Computed values

formula & space group & case & functional & computed bandgap [eV] \\
\hline
antifluorite K2Se & - & - & DFT-PBEsol & 2.1 \\
AlBAs2 & No. 160 & +0.8% (0001) biaxial strain & DFT-HSE06 & 1.2 \\